formula  symmetry  system  functional  remark  result
reactant adduct in the vapor-phase ligand-exchange step Ta(C₂H₅)F₄ + Zn(C₂H₅)₂ → Ta(C₂H₅)₂F₃ + Zn(C₂H₅)F  -  multiplicity: singlet  PW6B95-D3(BJ)//ωB97X-D3(BJ)  not checked against measurements  298 K enthalpy referenced to the isolated reactants -30.6 kJ mol⁻¹
NbC  Fm3̄m  iridium-on-niobium substitution (IrNb)  RPBE on r2SCAN geometries  not checked against measurements; the ideal crystal is unstable in this method  heat of solution of iridium (references: bulk Ir and bulk Nb) 4.00 eV
surface reaction W(CH₃)₆* → W(CH₂)(CH₃)₅* + H* on silicon-terminated tetragonal WSi₂(112) precovered with 3.2 N(CH₃)₂/nm²  -  simulation cell of 1.24 nm² in the surface plane  r2SCAN+rVV10//rev-vdW-DF2  the same calculation in rev-vdW-DF2 missed its lab check on clean surfaces' barriers  activation energy (E_a) relative to the adsorbed reactant state 1.56 eV; saddle-point energy with respect to the gaseous reactant 0.90 eV
(2×1)-reconstructed Si(100) surface with each dimer atom capped by a single H  -  band of the antisymmetric Hf-Cl stretch of Cl bonded to Hf (2 modes per cell) at the reacting site after the step Si-H* + HfCl4 → Si-HfCl3* + HCl, lateral cell size 1.2 nm²  rev-vdW-DF2  not checked against measurements; the product may have lower forms  out-of-plane IR intensity per cell 0.6 km/mol
(2×1) O overlayer of 0.5 ML coverage on Mo(110), O in threefold hollows  -  one impact of a neutral 50 eV Ar atom, incident along the surface normal, impact point 0.1 Å from the centre of the widest gap among the topmost atoms, path 1.57 Å from Mo at 0.1 Å below the top and 1.60 Å from Mo at 0.1 Å below the top, substrate at 0 K, depths relative to the highest host atom, positive downward  r2SCAN molecular dynamics  one trajectory, not a mean  kinetic energy (KE) of the bombarding particle after 28.3 fs 21.46 eV; kinetic energy (KE) of the bombarding particle after 34.9 fs 16.76 eV; kinetic energy (KE) of the bombarding particle after 39.4 fs 2.28 eV; kinetic energy (KE) of the bombarding particle after 51.9 fs 4.65 eV; kinetic energy (KE) of the bombarding particle after 76.1 fs 6.39 eV; kinetic energy (KE) of the bombarding particle after 110 fs 7.24 eV
reaction of TiBr₃I with HI to form TiBr₂I₂ and HBr in the gas phase  -  -  transition-state theory with Eckart tunneling on r2SCAN-D4//ωB97X-D3(BJ)  the same calculation in ωB97M-V missed its lab check on rates  common logarithm of the high-pressure limiting rate coefficient in cm³ molecule⁻¹ s⁻¹ at 100 °C -20.5; common logarithm of the high-pressure limiting rate coefficient in cm³ molecule⁻¹ s⁻¹ at 200 °C -18.9; common logarithm of the high-pressure limiting rate coefficient in cm³ molecule⁻¹ s⁻¹ at 300 °C -17.8; common logarithm of the high-pressure limiting rate coefficient in cm³ molecule⁻¹ s⁻¹ at 400 °C -17.0
Ni(tmeda)Cl2 adsorbed on Al/Ni-terminated NiAl(110) precovered with 11.0 H per nm²  -  1.64 nm² cell, tmeda: tetramethylethylenediamine  rev-vdW-DF2  -  minimum adsorbate–surface Cl–Al distance 2.32 Å; largest Ni-N bond length inside the adsorbate 2.19 Å; largest C-N bond length inside the adsorbate 1.48 Å; intra-adsorbate C–C bond length 1.51 Å; d(Ni–Cl) in the adsorbate 2.40 Å
hexagonal La2O3  P-3m1  Al on La's site next to Sr on La's site, charge 0, spin 1/2, about C1 symmetry, nucleus: La with 7 O at 2.35 to 2.76 Å, 2.75 Å from the atom with the most spin  hybrid DFT (HSE06)  a lower, rearranged state exists  spin density integrated over the atom's Voronoi cell -0.006 electrons; p-projected spin magnetization within the atom's PAW sphere -0.001 electrons; integrated d spin density inside the atomic PAW sphere -0.003 electrons; N_f↑ − N_f↓ in the atom's PAW sphere -0.001 electrons
thermal ALD of TiSi₂ onto the (131) surface of C54 TiSi₂ (a < b < c axis convention), Si/Ti-terminated, from Ti[N(CH₃)₂]4 and then SiH₄  -  doses: 10 Pa for 2 s then 100 Pa for 10 s, with 5 s purges  a mean-field microkinetic model on RPBE//rev-vdW-DF2 (worse than guessing on published processes)  this model missed its lab check; the model has no sink for the precursor's carbon, so any that stays limits growth; saturation is unsure, as dense layers rebuild the surface; no growth of TiSi2; that may be false, as this functional puts deposition too far uphill  net Si atom uptake per ALD cycle at 400 °C 0.00 atoms/nm²; net Ti atom uptake per ALD cycle at 400 °C 0.00 atoms/nm²
HfZrO₄  Pc  yttrium–carbon defect pair (YZr–CO), polar orthorhombic phase, Hf and Zr in alternate (001) planes, charge 0, spin 1/2, on the O site with 2 Hf and 1 Zr at a mean 2.11 Å, about C1 symmetry, nucleus: O with 1 C at 1.42 Å, 2 Hf at 2.10 to 2.88 Å and 1 Zr at 2.19 Å, 1.42 Å from the atom with the most spin  DD-PBE0 on HSE06 geometries  this charge is never the stable one  isotropic hyperfine parameter a for ¹⁷O -13.6 MHz; uniaxial hyperfine constant b of the oxygen-17 nucleus (A∥ = a + 2b) -23.1 MHz; C_Q(¹⁷O) -6.81 MHz; spin density integrated over the atom's Voronoi cell 0.134 electrons
freestanding (0001)-oriented film of wurtzite AlN (P63mc, 7 cation layers thick)  -  2×2 cell, 3 pairs of OH⁻ (+ face) and H⁺ (− face), 1 Al → Y per 33 Å² cell, dopants in the outermost cation plane at the − face  one-shot HSE06 on r2SCAN+rVV10 orbitals and geometries  the same calculation in r2SCAN+rVV10 missed its lab check; includes a lasting rearrangement of the host  energy change on moving Y from the middle of the film to this layer (negative if favorable) -0.042 eV per Y
monoclinic (P21/c) Hf0.5Zr0.5O2 with Cr on 12.5% of the cation sites and compensating vacancies on 3.12% of the O sites  -  stress-free, one quasi-random Hf14Zr14Cr4O62 cell  DFT (r2SCAN)  not checked against measurements  ΔE vs. Pca2_1 -58.7 meV per formula unit
clean amorphous Al₂O₃ surface  -  one impact of a neutral 35 eV Ar atom, along the normal, targeting a point 0.1 Å from the highest Al, on a line 0.10 Å from Al 0.5 Å below the top and 1.69 Å from O at the top, slab at 0 K  r2SCAN molecular dynamics  one trajectory, not a mean; a learned potential made the glass  kinetic energy of the atoms remaining in or on the target in the last MD frame (239 fs) 12.25 eV; final ΔE_pot (t = 239 fs) 11.23 eV; energy dissipated by the damping representing the surrounding solid by the end of the 239 fs run 10.54 eV
interstitial H in amorphous In-Ga-Zn-O with an In:Ga:Zn atomic ratio of 1:1:4  -  realization no. 2 of the 156-atom cell  DD-PBE0 + transition-state theory with r2SCAN prefactors  a learned potential made the glass; the activation energy is too high, to judge by measurements  log10 of the pre-exponential factor of the diffusion coefficient in cm²/s, q = +1, from 100 to 400 °C -1.6
gaseous MnCp(CO)(OH2)⁺  -  sextet, cation of: aqua(carbonyl)(cyclopentadienyl)manganese  ωB97X-D3(BJ)  -  energy of zero-point vibrations 3.126 eV
P on Si's site with added H near the interface of Si3N4 on Si(001)  -  9.3 Å into the Si from interface 1  hybrid DFT (HSE06)  one site in one model; the passivant doesn't stay bonded at the defect; its depth differs with its charge; not checked against measurements  energy gained on trapping H from an interstitial site 8.5 Å deep in the Si with E_F at Si midgap 0.09 eV; energy cost of moving the bound H to an interstitial site 8.5 Å into the Si when the Fermi level lies at the Si conduction band minimum (CBM) 0.68 eV
V_O with added S near the a-La₂O₃/a-SiO₂ interface  -  a-La₂O₃ side of interface 1, d = 1.8 Å  hybrid DFT (HSE06)  one site in one model; one charge is only metastable; the glass itself may hold the carrier; the defect moves or rebonds away from this site; includes a wider rearrangement of the stack; its depth differs with its charge; a broken-symmetry spin state; this method missed its lab check  0/-2 trap level above the valence band edge of amorphous La₂O₃ 4.84 eV
low-cristobalite SiO₂(101) carrying 4.9 single (Q³) SiOH groups per 100 Å²  -  reaction O-SiHCl(OH)* + H2O → O-SiH(OH)2* + HCl (co-reactant's ligand exchange; following O-H* + SiHCl3 → O-SiHCl2* + HCl and then O-SiHCl2* + H2O → O-SiHCl(OH)* + HCl; the grafted Si is bonded to one O of the surface), periodic cell with a 1.63 nm² cross section  transition-state theory on rev-vdW-DF2//r2SCAN+rVV10  r2SCAN+rVV10 missed its lab check on barriers; a higher saddle may lie on the way  log10 of the number of barrier crossings per second per free site from the gas at 1 Torr and 100 °C -4.4; log10 of the number of barrier crossings per second per free site from the gas at 1 Torr and 200 °C -3.3; log10 of the number of barrier crossings per second per free site from the gas at 1 Torr and 300 °C -2.5; log10 of the number of barrier crossings per second per free site from the gas at 1 Torr and 400 °C -2.0; log10 of the first-order rate constant in s⁻¹ for barrier crossing from the adsorbed state at 100 °C -2.3; log10 of the first-order rate constant in s⁻¹ for barrier crossing from the adsorbed state at 200 °C 0.7
polar o-ZrO₂ with 6.25% of the cations replaced by Nd and 1.56% of the O sites left vacant as compensation  -  (111) layer under equibiaxial strain of 0%, one Zr₃₀Nd₂O₆₃ special quasi-random cell, domain-wall-free switching with interchange of spacer and polar sublayers  HSE06 on r2SCAN+rVV10 geometries  not checked against measurements  polarization reversal barrier 32.2 meV per formula unit
2H-MoS₂:Sb (P63/mmc, [Sb] = 7.7×10²⁰ cm⁻³, 2.08% of S sites)  -  bulk layered material, neutral dopants in a periodic supercell, r2SCAN+rVV10 lattice constants of the pristine host  r2SCAN on r2SCAN+rVV10 geometries  not checked against measurements  SOC correction to E_V − E_F in a rigid-band model of the pristine host at equal hole density 0.000 eV
WO₃  P2₁/c  interstitial ruthenium (Ruᵢ)  DD-RSH-CAM  a lower state may be missing; a less sure level; less sure for a partly filled d or f shell; an unsure finite-size correction; this method missed its lab check  E(6+/5+) - E_VBM 1.23 eV; E_CBM - E(6+/5+) 2.63 eV
amorphous ternary oxide containing indium and gallium in a mole ratio of 1 to 1  -  metal atom (of those within 4 Å) whose 1s level changes most at an O vacancy (charge +2)  HSE06 ΔSCF on r2SCAN geometries  not checked against measurements; a learned potential made the glass; some sites aren't minima in HSE06; some sites include a lasting rearrangement of the glass  1σ of the In 3d CLS (N = 27 sites with In as that atom) 0.39 eV
RuAl  Pm3̄m  vacancy-mediated migration of gallium, Ru-substitutional, in a pair with V_Ru, rich limits at Δμ_i = 0 or zero vacancy formation energy, whichever is reached first, without other compounds  optB86b-vdW on r2SCAN geometries  the same calculation in r2SCAN missed its lab check; an upper bound; diffusion in real samples may be far faster  Ru-rich activation energy for diffusion via equilibrium vacancies 3.80 eV; Al-rich activation energy for diffusion via equilibrium vacancies 2.54 eV
a-In–Ga–Zn–O with cation ratio In:Ga:Zn = 2:1:1  -  O atom (bonded to 1 In, 1 Ga and 1 Zn; 2.91 Å from the defect) at an O vacancy with one H 3.1 Å away (charge -1; as H on metal; the missing O was bonded to 1 Ga and 2 Zn; the metals nearest to the vacant site are Zn at 1.6 Å, Ga at 1.6 Å, Zn at 2.2 Å, Zn at 2.6 Å and In at 3.3 Å)  DFT (r2SCAN)  such values missed their lab check; a learned potential made the glass; the structure isn't a minimum in HSE06; it may ionize in a larger cell; metals trap two of the electrons, and in HSE06 such forms are almost never as stable as charge +1  electric quadrupole coupling constant C_Q of the O-17 nucleus 4.34 MHz; EFG asymmetry parameter η 0.59